First-principles data

We ran rev-vdW-DF2 on the elementary step CH2CCHCCH* + O* → CHCCHCCH* + OH* on Mo(110) (remark: not checked against measurements) and found that its ΔE_rxn (species adsorbed separately) is 0.43 eV.

When the reaction Si-H* + SiH3Cl → Si-Cl* + SiH4 on H-passivated Si(110) with a single H bonded to every outermost Si atom (1.25 nm² cell) is calculated with ωB97M-V//r²SCAN+rVV10 (remark: not checked against measurements), the energy of the adsorbed products relative to the separated reactants is -0.21 eV, the net reaction energy with reactants and products at infinite separation is -0.06 eV and the desorption energy E_des of the gas-phase product is 0.15 eV.

We ran r²SCAN+rVV10//rev-vdW-DF2 on *HCOOH → *CHOH + *O over Ru(10-11) (remark: not checked against measurements) and found that its ΔE_rxn (species adsorbed separately) is -0.72 eV.

When the reaction Al(CH3CH(CH2)CH3)2Cl* → Al(CH3CH(CH2)CH3)Cl* + CH3CH(CH2)CH3* on Al-terminated Al3Ti(110) is calculated with r²SCAN+rVV10//rev-vdW-DF2 (remark: this method puts whole depositions too far uphill), the ΔE_rxn (species adsorbed separately) is -0.09 eV.

When the reaction O-H* + HfCp(OMe)3 → O-Hf(OMe)3* + CpH (HfCp(OMe)3 = (cyclopentadienyl)trimethoxohafnium) at a full inhibitor layer of bis(dimethylamino)dimethylsilane (bound by SiMe2(NMe2)2 + H* → SiC4H12N* + C2H7N; 1.7 per nm²), less one molecule per cell, on OH-terminated amorphous HfO2 (6.7 OH nm⁻²) (1.19 nm² cell) is calculated with optB88-vdW//r²SCAN+rVV10 (remark: not checked against measurements; one patch of a glass that a learned potential made), the energy of the adsorbed products relative to the separated reactants is -1.59 eV and the net reaction energy with reactants and products at infinite separation is -0.84 eV.

We ran optB88-vdW//r²SCAN+rVV10 on the reaction Mo(C6H6)2 → Mo(C6H6)* + C6H6 on OH-terminated amorphous SiO2 (4.1 OH nm⁻²) (1.45 nm² cell) (remark: not checked against measurements; a structure isn't fully relaxed; one patch of a glass that a learned potential made; the slab has a lower form) and found that its net reaction energy with reactants and products at infinite separation is 2.01 eV.

When the surface reaction CH4(a) → CH3(a) + H(a) on Rh(111) at a pre-existing CH3 coverage of 7.9 nm⁻² (1.01 nm² cell) is calculated with optB88-vdW//rev-vdW-DF2 (remark: not checked against measurements; the layer rearranges into a higher form than its reference, and a lower one may exist; the search may have missed a lower arrangement of the layer), the ΔE_rxn (species adsorbed separately) is 1.13 eV.

We ran RPBE//rev-vdW-DF2 on the reaction CF3C(O)2CHC(CF3)O* → hfac* + O* on Cu(111) (hfac: hexafluoroacetylacetonate) (remark: not checked against measurements) and found that its ΔE_rxn (species adsorbed separately) is -0.34 eV.